Simulation summary

According to r2SCAN, AuZnIn4 [P4/mmm] has a volume per atom of 23 Å3/atom. At the r2SCAN level, Hf2VPd9 [P4/mmm, #123] shows a V atomic magnetic moment μ(V) of 1.86 μB. At the r2SCAN level, Ni2RhSb [I-4m2, #119] shows a Sb 5p orbital occupancy per atom of 3.4 and a band center ε_5p − EF of occupied Sb states of -5.22 eV. According to r2SCAN+U+rVV10, In2Cr3F8 [P-1] has an average electron effective mass of 1.50 m_0. At the r2SCAN+U+rVV10 level, Ag2CuPdCl6 [P1, #1] shows a formation energy per atom of -0.6 eV/atom. According to r2SCAN+rVV10, KCdPdCl6 [C2, #5] has a formation energy per atom of -1.3 eV/atom. According to r2SCAN, Sc2InN [R-3m, #166] has a formation energy per atom of -1.3 eV/atom. At the r2SCAN shifted to the HSE06 gap level, Sr6Ir(CN2)2N3 [P2_12_12, #18] shows a zero-frequency electronic refractive index of 2.39, an optical permittivity ε_opt of 5.73, an index of refraction at 589 nm of 2.72, a long-wavelength birefringence of 0.329, a birefringence at a wavelength of 589 nm of 0.568 and an optical absorption edge at 1 μm⁻¹ (direct transitions only) of 1.72 eV. At the r2SCAN level, Sr3Ni4Sn4 [Immm, #71] shows an average Sr Bader charge of 1.39 e, an average Ni Bader charge of -0.56 e and an average Sn Bader charge of -0.48 e. According to r2SCAN+U, Ce2Br5F2 [Cmmm, #65] has an average Ce Bader charge of 2.24 e, an average Br Bader charge of -0.60 e and an average F Bader charge of -0.75 e. At the r2SCAN level, Y2IrB10 [Pbam, #55] shows a formation energy per atom of -0.6 eV/atom. At the r2SCAN level, G-phase Mg6Ni16Si7 shows a formation energy per atom of -0.5 eV/atom.